With DFT (r2SCAN), we obtain for Ga2Al2Sn [#127] an atomic volume of 19.1 Å³/atom.
With DFT (r2SCAN), we obtain for La2CoSi2 [#12] an atomic volume of 22.2 Å³/atom.